Calculated properties

[WC] AlAu [P4/nmm]: density of states N(E) averaged over approximately E_F ± 0.2 eV = 0.277 states/eV per atom, mean magnitude of the group velocity on the Fermi surface = 8.215 10⁵ m/s
[HSE12s] Hf2InC (hafnium indium carbide) [R3m]: density of states N(E) averaged over approximately E_F ± 0.2 eV = 0.204 states/eV per atom, mean magnitude of the group velocity on the Fermi surface = 7.233 10⁵ m/s
[MACE-MPA-0+D3(BJ) (machine-learned potential)] SeO2 [Pmc21], P substituting for Se (site 2 of 2), 1 in 8: substitutional energy = -2.0 eV
[EAM (force field)] WTa3 [R-3m]: cell volume per atom = 17 A^3/atom
[rVV10] GeSi4C4Sn [I-4], neutral Si vacancy defect (Vac_Si), 40 atoms per supercell, pure elements as reference (remark: doubtful: it includes the strain energy of another functional's geometry): energy of formation = 2.9 eV
[MACE-MPA-0 (machine-learned potential)] Bi2AgPtO6 [R3], neutral N interstitial defect (N_i), 30 atoms per supercell, pure elements as reference: energy of formation = 2.1 eV
[r2SCAN+SOC] Ag7Au2 [P-62m], (10-10) slab, 6.9 Å thin film (remark: doubtful): WF = 4.7 eV
[PET-MAD-S 1.6 (machine-learned potential)] Ti3ZrGe2 [I4mm]: K_0 = 107 GPa
[mBEEF] Ge2Bi2STe4 [R3m], neutral Ge vacancy (next to 3 Te), 36-atom cell (remark: doubtful): total spin moment m_s of the cell = 0.219 Bohr magnetons, maximum site-projected spin moment = 0.045 Bohr magnetons
[DFT-PBEsol] Al4Pt2WTi [Pmm2], In incorporated on the Al sublattice (In_Al) (site 2 of 4), 1/16 substitution: density of states N(E) averaged over approximately E_F ± 0.4 eV = 0.562 states/eV per atom
[hybrid DFT (HSE06)] CuCoCa2N2 [Pmmm], neutral Co vacancy defect (Vac_Co), 24 atoms per supercell, pure elements as reference (remark: doubtful: it includes the strain energy of another functional's geometry): energy of formation = 2.0 eV
[MS-PBEl] Ge2Sb4STe7 [Cm], neutral Te vacancy defect (Vac_Te) (site 4 of 7), 42 atoms per supercell, pure elements as reference (remark: doubtful: it includes the strain energy of another functional's geometry): energy of formation = 1.4 eV
[r2SCAN+SOC] 4Hb-TaSe2 [P63/mmc]: density of states N(E) averaged over approximately E_F ± 0.4 eV = 0.528 states/eV per atom
[hybrid DFT (HSE06)] ZnCd2O3 [Imm2], S incorporated on the O sublattice (S_O) (next to 3 Cd and 1 Zn), doped with 16.7% sulfur: lattice parameter a = 3.520 Å, cell parameter along the b axis = 10.84 Å, c-axis length = 4.983 Å, doped-site bond distance d_avg, averaged over the 4 nearest neighbours = 2.437 Å, relative change in volume per atom = 7.742 %
[DFT-PBEsol] Ir2AuZn3 [P2/m] (remark: doubtful: it relaxed to a cell whose proportions differ from the given one's by over 8%): cell volume per atom = 14 A^3/atom
[SevenNet-l3i5 (machine-learned potential)] Fe2BaSe4 [I4/m] (remark: not the ground state): heat of formation = -0.7 eV/atom
[DD-r2SCANH] chalcopyrite MgSiP2 [I-42d], Re substituting for Mg, 1 in 16 (remark: doubtful): calculated largest energy gap near the Fermi level = 0.802 eV, calculated E_gap (HOMO-LUMO) = 0.802 eV; vs experiment: undoped MgSiP2 (chalcopyrite, I-42d): band gap = 2.03 eV (298 K, pseudodirect, E perpendicular to c, photoconductivity)
[DFT (r2SCAN)] delafossite silver aluminate [R-3m]: onset of the high-absorption region (α ≥ 10/μm) = 3.351 eV, spectral reflectance at 589 nm = 17.63 %, refractive index n (λ = 589 nm) = 2.448, optical extinction coefficient at a wavelength of 589 nm = 0.000, refractive index n (λ = 193 nm) = 0.954, optical extinction coefficient at a wavelength of 193 nm = 1.124
[r2SCAN+rVV10] GeBi4Te7 [P-3m1], Li substituting for Bi (site 2 of 2), 8.33% Li: lattice parameter a = 4.326 Å, c-axis length = 24.13 Å, doped-site bond distance d_avg, averaged over the 6 nearest neighbours = 3.043 Å, relative change in volume per atom = -2.638 %
[DFT (r2SCAN)] CaTiF6 (calcium hexafluorotitanate) [R-3], neutral Ca vacancy defect (Vac_Ca), 32-site supercell: total spin moment m_s of the cell = 2 Bohr magnetons, maximum site-projected spin moment = 0.211 Bohr magnetons
[DFT (r2SCAN)] Hf2AlC MAX phase [P63/mmc], (10-10) surface, 14.0 Å film: density of states N(E) averaged over approximately E_F ± 0.2 eV = 0.424 states/eV per atom
[DFT-PBEsol] Cd2GeAs4 [Pnma], Hg incorporated on the Cd sublattice (Hg_Cd), 1/8 substitution: substitutional energy = 0.4 eV
[vdW-DF3-opt2] NiPt4Ba2Ge3 [P-4m2], neutral Ge vacancy defect (Vac_Ge) (4-fold site), 30-site supercell: density of states N(E) averaged over approximately E_F ± 0.4 eV = 0.708 states/eV per atom
[hybrid DFT (HSE06)] InCo4S8 [F-43m], (001) slab, 14.4 Å thin film (remark: doubtful: it includes the strain energy of another functional's geometry): specific surface energy = 0.3 J/m^2
[PET-MAD-S 1.6 (machine-learned potential)] Hf5NbN6 [R32]: Voigt–Reuss–Hill shear modulus = 180.6 GPa, VRH-averaged elastic modulus E = 425.9 GPa, elastic modulus C11 = 468.3 GPa, elastic modulus C12 = 100.2 GPa, elastic modulus C13 = 84.27 GPa, elastic modulus C33 = 519.9 GPa
[SevenNet-l3i5+D3(BJ) (machine-learned potential)] BaZnOS (barium zinc oxysulfide) [Pca21], neutral native S interstitial (S_i), 32 atoms per supercell, pure elements as reference: energy of formation = 0.7 eV
[MACE-MPA-0 (machine-learned potential)] ilmenite-type magnesium titanate, Bi incorporated on the Mg sublattice (Bi_Mg), 1/8 substitution: substitutional energy = 4.5 eV
[DFT-PBEsol] Ga3BN2As2 [Cm], neutral Ga vacancy (site 3 of 3), 32-atom cell, from the pure elements: energy of formation = 0.7 eV
[vdW-DF2] AlAg6Mg [P-6m2], neutral N interstitial defect (N_i), 24 atoms per supercell, pure elements as reference (remark: doubtful: it includes the strain energy of another functional's geometry): energy of formation = 1.5 eV
[hybrid DFT (HSE06)] SnCdPbTe3 [Imm2], (100) slab, 6.6 Å thin film: calculated bandgap energy = 0.0 eV
[hybrid DFT (HSE06)] CuHf2Ge [P21/m], (100) slab, 9.9 Å thin film: calculated bandgap energy = 0.0 eV
[DFT (r2SCAN)] MAX-phase niobium gallium carbide, Au incorporated on the Nb sublattice (Au_Nb), doped with 25% gold: lattice parameter a = 3.215 Å, c-axis length = 13.19 Å, doped-site bond distance d_avg, averaged over the 3 nearest neighbours = 2.477 Å, relative change in volume per atom = 2.092 %